Calculated properties

Rb₃CeHo₂S₆ (C2/m, No. 12)
functional: r2SCAN+rVV10
d_NN(Ho–S): 2.76 angstrom
d_NN(Ce–S): 2.85 angstrom
d_NN(Rb–S): 3.26 angstrom